With r2SCAN, we obtain for orthorhombic Pd2In intermetallic (Pnma) (remark: not checked against measurements) a Fermi surface area (both spin channels included) of 23.9 Å⁻², a mean Fermi velocity vF of 7.30 ×10⁵ m/s and a DOS at EF of 0.404 states/(eV atom).
Calculations on monoclinic cobalt monogermanide with LAK (remark: not checked against measurements) yield a Fermi surface area (both spin channels included) of 25.2 Å⁻², a mean Fermi velocity vF of 4.93 ×10⁵ m/s and a DOS at EF of 0.455 states/(eV atom).